Simulation summary

## FeLaF₆ (No. 225), (110)-plane biaxial strain: +0.8%
DFT-PBEsol results
softest optical mode frequency at q = 0 (negative if unstable): 14.68 cm-1

## CoCu₂Ba₂O₂S₂ (No. 139), pressurized to 12 GPa
DFT-r2SCAN results
remark: doubtful: the k-mesh, or the interpolation on it, may be too coarse
softest optical mode frequency at q = 0 (negative if unstable): -107.5 cm-1

## L12 Rh₃Ta, ε_[110] = -2.4%, uniaxial
DFT-PBEsol results
softest optical mode frequency at q = 0 (negative if unstable): 129.5 cm-1

## NbMo3Se7Te (P3m1), at 4.5 GPa
r2SCAN+D3(BJ) results
softest optical mode frequency at q = 0 (negative if unstable): 23.92 cm-1

## Ru₂SrO₆ (No. 162)
DFT (LDA) results
softest optical mode frequency at q = 0 (negative if unstable): 103.8 cm-1

## chalcopyrite zinc germanium arsenide (No. 122), (001)-plane biaxial strain: +3.6%
DFT (LDA) results
softest optical mode frequency at q = 0 (negative if unstable): 66.75 cm-1

## BiTa₂K₃O₉ (No. 164), +2.25% biaxial (0001) strain at constant perpendicular cell length
DFT-HSE06 results
softest optical mode frequency at q = 0 (negative if unstable): 57.08 cm-1

## MgTiRhAl (F-43m)
PET-OMat-S+D3(BJ) (machine-learned potential) results
softest optical mode frequency at q = 0 (negative if unstable): 191.7 cm-1
lattice thermal conductivity at 300 K, averaged over x, y and z: 13.64 W/(m K)
isotropic average of the lattice thermal conductivity tensor at 300 K in the absence of isotopic disorder: 13.87 W/(m K)

## LiInTe2 (P-3m1), at 6 GPa
DFT-r2SCAN results
softest optical mode frequency at q = 0 (negative if unstable): 102.9 cm-1

## SnHfSi2O8 (Cmmm)
PET-OMat-S (machine-learned potential) results
softest optical mode frequency at q = 0 (negative if unstable): 84.52 cm-1
lattice thermal conductivity at 300 K, averaged over x, y and z: 11.13 W/(m K)
isotropic average of the lattice thermal conductivity tensor at 300 K in the absence of isotopic disorder: 11.30 W/(m K)

## PdAu4Sn (C2/m), +1.5% biaxial strain in the (010) plane
DFT-PBEsol results
softest optical mode frequency at q = 0 (negative if unstable): 44.53 cm-1

## Cu3Au-type Pt₃V, ε_[001] = -3%, uniaxial
DFT-r2SCAN results
softest optical mode frequency at q = 0 (negative if unstable): 105.9 cm-1

## CoSi (Pnma), +1.2% biaxial strain in the (001) plane
GFN1-xTB (tight binding) results
remark: doubtful: it relaxed to a cell whose proportions differ from the given one's by over 8%
softest optical mode frequency at q = 0 (negative if unstable): 112.3 cm-1

## InZnSc₂ (No. 123), shear strain of +2.25% between the [100] and [001] directions
DFT-r2SCAN results
softest optical mode frequency at q = 0 (negative if unstable): 111.8 cm-1

## Al₂NiMo (No. 225)
HSE03 results
softest optical mode frequency at q = 0 (negative if unstable): 194.4 cm-1

## CoRhBaP₂ (No. 119)
DFT-HSE06 results
softest optical mode frequency at q = 0 (negative if unstable): 92.94 cm-1